Compound; System; Method; Remark; Stable charge with the Fermi level at the VBM of amorphous InGaZnO4 [e]; Stable charge with the Fermi level at the CBM of amorphous InGaZnO4 [e]
oxygen-vacancy–nitrogen complex near the interface of an amorphous Al2O3 film on amorphous InGaZnO4; 1.6 Å into the amorphous InGaZnO4 from interface 2; HSE06 hybrid DFT; "one site in one model; shallow levels aren't counted; includes a wider rearrangement of the stack"; 4; -1
an O vacancy with added H near the interface of amorphous SiO2 on amorphous InGaZnO4; 5.6 Å into the amorphous SiO2 from interface 1; r2SCAN meta-GGA; "one site in one model; shallow levels aren't counted; the passivant doesn't stay bonded at the defect; its depth differs with its charge"; 3; 1